Calculated properties

At the HSE level, a vacant O site with H introduced at the defect near the boundary between HfO2 and (001)-oriented Si (0.3 Å into the amorphous HfO2 from interface 1, the upper (001) face of Si against HfO2) (remark: one site in one model; the defect moves or rebonds away from this site; a nearby site is lower; the passivant doesn't stay bonded at the defect; its depth differs with its charge; not checked against measurements) shows a binding energy (positive if bound) relative to interstitial H 6.9 Å into the amorphous HfO2 (Fermi level at the CBM of Si) of 0.14 eV.